SbO(AsO4) (P21/c, monoclinic) by r²SCAN+rVV10 -> shear modulus 54 GPa, Young's modulus 132 GPa